First-principles data

When tetragonal Pd3Pt5Se8 in No. 81 is calculated with HSE06, the total magnetic moment per atom is 0.00 μB per atom. We ran r²SCAN on rhombohedral Sr9W4O21 in No. 167 and found that its mass per unit volume is 6.18 g/cm^3, its ΔE vs. competing phases is 53 meV per atom and its cohesive energy Ec is 6.09 eV per atom. We ran r²SCAN on the (122) facet of orthorhombic AlSi3C3N in No. 25 and found that its specific surface energy is 2.88 J/m². We ran r²SCAN+rVV10 on the (190) facet of orthorhombic Cd2InAsS2 in No. 36 and found that its specific surface energy is 0.55 J/m².